Pt3Cu4Sn (No. 12)
functional: DFT-HSE06
density of states within about 0.2 eV of the Fermi level: 0.228 states/eV per atom

MgPd6In (P4/mmm)
functional: vdW-DF2
density of states within about 0.2 eV of the Fermi level: 1.046 states/eV per atom

Nb3Se2 (No. 139), +3% biaxial strain in the (001) plane
functional: SCAN
density of states within about 0.2 eV of the Fermi level: 0.446 states/eV per atom

Nb3MoAs6 (No. 8)
functional: DFT-r2SCAN
density of states within about 0.2 eV of the Fermi level: 0.363 states/eV per atom

SrMnSi (No. 129)
functional: PBEsol+SOC
density of states within about 0.2 eV of the Fermi level: 0.690 states/eV per atom
largest spin moment on one atom: 2.098 μB
largest orbital moment on one atom, in size: 0.029 μB

La2MnCo3P4 (P-4m2)
functional: SCAN+rVV10
density of states within about 0.2 eV of the Fermi level: 0.472 states/eV per atom

Mn3Pb (P63/mmc), at 2 GPa
functional: EV93
density of states within about 0.2 eV of the Fermi level: 0.920 states/eV per atom
spin polarisation near the Fermi level: -45.92 %
largest spin moment on one atom: 3.579 μB

Ca2ZnSb2 (No. 12)
functional: DFT-PBEsol
density of states within about 0.2 eV of the Fermi level: 0.176 states/eV per atom

Ba3CaLa2N4 (Pm)
functional: DFT-r2SCAN
density of states within about 0.2 eV of the Fermi level: 0.315 states/eV per atom

ScGaGe (Cmcm), on the lattice of ScSiGe
functional: SOGGA
density of states within about 0.2 eV of the Fermi level: 0.389 states/eV per atom

Cs2TlGaCl6 (No. 123)
functional: LAK
density of states within about 0.2 eV of the Fermi level: 0.153 states/eV per atom

Sc5GaTe4 (I4/m), at 0.5 GPa
functional: BEEF-vdW
density of states within about 0.2 eV of the Fermi level: 0.552 states/eV per atom

RuSn2 (Fm-3m)
functional: PBEsol+SOC
density of states within about 0.2 eV of the Fermi level: 0.834 states/eV per atom
mean Fermi velocity: 4.749 10⁵ m/s

In2AlP3 (No. 12), +2.25% biaxial strain in the (001) plane, other dimensions held
functional: DFT-r2SCAN
density of states within about 0.2 eV of the Fermi level: 0.307 states/eV per atom
energy relative to the unstrained cell: 9.153 meV/atom
mean in-plane stress, positive in tension: 3.327 GPa

Co2Pt4AuPd (P4mm)
functional: MS1
density of states within about 0.2 eV of the Fermi level: 0.966 states/eV per atom
spin polarisation near the Fermi level: -30.63 %
largest spin moment on one atom: 2.239 μB

GaBi (I4/m), at 3 GPa
functional: DFT-r2SCAN
remark: doubtful
density of states within about 0.2 eV of the Fermi level: 0.445 states/eV per atom